1. CH2CO adsorbed on W(110): rev-vdW-DF2 nearest surface W distance from adsorbate C 2.10 Å, nearest surface W distance from adsorbate O 2.08 Å, longest C–H bond in the adsorbed species 1.10 Å, C–C bond distance in the adsorbate 1.42 Å, C-O bond length of the adsorbed species 1.43 Å